HSE06 on r2SCAN geometries gives an H atom (neighbours In at 1.80 Å (which has 4 O); nearest O at 2.35 and 2.60 Å) at interstitial H (charge -1; as H on metal; nearest metals In at 1.8 Å, Ga at 2.2 Å, Ga at 2.5 Å, Ga at 2.7 Å and In at 2.8 Å) in amorphous In-Ga-Zn oxide (In:Ga:Zn = 1:4:1) (remark: such values missed their lab check, which had only other elements; a learned potential made the glass; usually not the lowest form at this charge; includes a lasting rearrangement of the glass) a quadrupole coupling C_Q of ²H of 0.057 MHz and a field-gradient asymmetry η of 0.17.
r2SCAN predicts that a Ga atom (bonded to 4 O; 3.06 Å from the defect) at an O vacancy holding two H (charge +2; as one H on metal and a hydroxyl; the missing O was bonded to 3 Ga; nearest metals Ga at 1.8 Å, Ga at 1.9 Å, Ga at 2.3 Å, Ga at 3.0 Å and Ga at 3.7 Å) in amorphous Ga2O3 (remark: not checked against measurements; a learned potential made the glass; without the cell's charged background, about 0.2 eV higher per unit of positive charge; with the core hole its sign may differ) has an initial-state Ga 1s binding-energy shift (relative to its element's mean in the defect-free film) of -0.02 eV and an initial-state Ga 1s binding-energy shift (relative to the same atom without the defect) of 0.25 eV.
PBEsol predicts that the band of the rock of CH3 bonded to Si (mixed with the antisymmetric Si-C stretch of CH3 bonded to Si; the 2nd highest in wavenumber of 3 such; 2 modes per cell) at the reacting site before the step O-SiMe3* + SiH2(NEt2)2 → O-SiH2(NEt2)* + SiMe3(NEt2) (earlier: SiMe3(NMe2) binds at O-H and loses NMe2 as HNMe2) on SiO2(101) (α-cristobalite, 4.9 single silanols/nm²) (cell area 1.6 nm²) (remark: such values missed their lab check in r2SCAN+rVV10) has a harmonic wavenumber (intensity-weighted mean) of 739 cm-1.
HSE06 gives the Sr_Al defect in ordered Ga0.75Al0.25P (P-43m, No. 215) (atomically ordered alloy) (remark: a charge may not be stable; not checked against measurements) a transition level above valence band (+1/0) of 0.05 eV and a transition level below conduction band (+1/0) of 2.24 eV.
HSE06 on r2SCAN geometries predicts that a Zn atom (bonded to 4 O; 3.88 Å from the defect) at interstitial H (charge -1; as a hydroxyl; nearest metals In at 2.4 Å, In at 2.7 Å, In at 2.7 Å, In at 3.3 Å and In at 3.4 Å) in amorphous In-Zn mixed oxide with a molar In-to-Zn ratio of 2:1 (remark: such values missed their lab check; a learned potential made the glass; it may ionize in a larger cell; metals trap two of the electrons, and in HSE06 such forms are almost never as stable as charge +1) has a quadrupole coupling C_Q of ⁶⁷Zn of 19.1 MHz.
r2SCAN with HSE06 band edges predicts that the Ag_i defect in Al7BN8 (Cm, No. 8) (atomically ordered alloy) (remark: a lower state may be missing) has a zero phonon line (hole capture at charge 0) of 3.63 eV, a relaxation energy (hole capture at charge 0) of 1.60 eV, a mean phonon energy (hole capture at charge 0) of 76 meV, a lower bound on the Huang Rhys factor (hole capture at charge 0) of 21.2, a classical barrier to nonradiative capture (hole capture at charge 0) of 0.64 eV and an emission width at 300 K (hole capture at charge 0) of 0.86 eV.
HSE06 gives the As_Se defect in ordered Mg0.125Zn0.875Se (F-43m, No. 216) (ordered alloy, 16e site, 4 Zn neighbours at a mean 2.47 Å) (remark: not checked against measurements) a zero phonon line (electron capture at charge 0) of 1.83 eV, a relaxation energy (electron capture at charge 0) of 0.38 eV, a mean phonon energy (electron capture at charge 0) of 24 meV, a lower bound on the Huang Rhys factor (electron capture at charge 0) of 15.6, a classical barrier to nonradiative capture (electron capture at charge 0) of 1.37 eV and an emission peak if radiative (electron capture at charge 0) of 1.45 eV.
ωB97M-V//ωB97X-D3(BJ) predicts that the formation of Si(CH3)3 and CH3Cl from SiCl(CH3)3 and CH3 via gas-phase abstraction has a Eckart tunneling factor at the highest transition state (100 °C) of 1.1, a Eckart tunneling factor at the highest transition state (200 °C) of 1.1, a Eckart tunneling factor at the highest transition state (300 °C) of 1 and a Eckart tunneling factor at the highest transition state (400 °C) of 1.
LAK on r2SCAN geometries predicts that an O atom (neighbours Ga at 1.85 Å (which has 4 O), Ga at 1.89 Å (3 O), Ga at 1.97 Å (5 O); 2.77 Å from the defect) at an O vacancy holding one H (charge 0; as H on metal; the missing O was bonded to 3 Ga; nearest metals Ga at 1.6 Å, Ga at 2.0 Å, Ga at 2.1 Å, Zn at 3.2 Å and Zn at 3.3 Å) in amorphous Ga-Zn mixed oxide with a molar Ga-to-Zn ratio of 1:1 (remark: not checked against measurements; a learned potential made the glass; it may ionize in a larger cell; this form is never the stable one in HSE06) has an isotropic ¹⁷O hyperfine coupling of -77.0 MHz, a principal ¹⁷O hyperfine value (smallest in size) of -63.0 MHz, a principal ¹⁷O hyperfine value (middle in size) of -64.0 MHz and a principal ¹⁷O hyperfine value (largest in size) of -105 MHz.
PBEsol on r2SCAN geometries gives Os diffusing by the vacancy mechanism in niobium metal (Im-3m, No. 229) (substitutional on the Nb site, paired with V_Nb) (remark: not checked against measurements) a migration barrier (in all three dimensions) of 2.05 eV, a top of the highest hop in which the guest moves (above the lowest guest-vacancy pair) of 2.05 eV and a solute-vacancy binding energy (positive if they attract) of 0.21 eV.
HSE06 gives O_i at the SiO2/GaN interface for both polarities of GaN (0.2 Å into the GaN from interface 1, the Ga face, (0001), of GaN against SiO2, bonded to 4 Ga at charge +2, bonded to 3 Ga at charge -2, Fermi level at the VBM of GaN, against O2 molecules) (remark: one site in one model; includes a wider rearrangement of the stack; the defect moves or rebonds away from this site; its depth differs with its charge; not checked against measurements) a formation energy (charge +2) of -2.12 eV and a formation energy (charge +1) of -1.13 eV.
HSE06 predicts that a near-interface O dangling bond (one Ge back-bond) in the GeO2/Ge(111) system (at a depth of 5.3 Å in amorphous GeO2 from interface 2) (remark: one site in one model; one charge is only metastable; this method missed its lab check; includes rebonding) has a vertical level above valence band of Ge (charge 0 to -1) of 0.91 eV, a relaxation energy after the vertical transition (charge 0 to -1) of 1.51 eV and a mass-weighted displacement ΔQ between the charge states (0/-1) of 11.3 amu^½ Å.
r2SCAN predicts that an O atom (bonded to 1 Ga and 3 Zn; 2.86 Å from the defect) at an O vacancy holding two H (charge +2; as one H on metal and a hydroxyl; the missing O was bonded to 1 Ga and 3 Zn; nearest metals Ga at 1.7 Å, Zn at 2.1 Å, Zn at 2.1 Å, Zn at 2.3 Å and Zn at 3.4 Å) in amorphous Ga-Zn oxide (Ga:Zn = 1:5) (remark: not checked against measurements; a learned potential made the glass; without the cell's charged background, about 0.2 eV higher per unit of positive charge; with the core hole its sign may differ) has an initial-state O 1s binding-energy shift (relative to its element's mean in the defect-free film) of 0.13 eV and an initial-state O 1s binding-energy shift (relative to the same atom without the defect) of 0.25 eV.
transition-state theory on PBEsol predicts that an isolated Hf adatom at the B-type step (triangular microfacet) on Rh(111) (remark: the same calculation in r2SCAN+rVV10 missed its lab check on barriers) has a rate per path of hopping along the step's foot (25 °C) of 120000 s⁻¹, a rate per path of hopping along the step's foot (100 °C) of 3.1e+06 s⁻¹, a rate per path of hopping along the step's foot (250 °C) of 1.2e+08 s⁻¹ and a rate per path of hopping along the step's foot (400 °C) of 9.5e+08 s⁻¹.
r2SCAN gives Zn-site-doped ZnO (P63mc, [P]/([P]+[Zn]) = 6.25%, N_P = 2.6×10²¹ cm⁻³) (periodic charge-neutral dopants, lattice of the undoped crystal from r2SCAN, site point group m, no spin-orbit coupling) (remark: not checked against measurements) a dopant scattering potential for electrons (rms matrix element times cell volume, between states 0.60 Å⁻¹ apart and 1.05 eV from the band edge) of 180 eV Å³.
transition-state theory on PBEsol with r2SCAN+rVV10's prefactor gives a single cobalt adatom on copper (110) subjected to 1.5% in-plane biaxial compression (remark: not checked against measurements; the prefactor is assumed, and may be tenfold off) a rate per path of exchange with a surface atom (25 °C) of 1e+07 s⁻¹, a rate per path of exchange with a surface atom (100 °C) of 1.3e+08 s⁻¹, a rate per path of exchange with a surface atom (250 °C) of 2.3e+09 s⁻¹ and a rate per path of exchange with a surface atom (400 °C) of 1.1e+10 s⁻¹.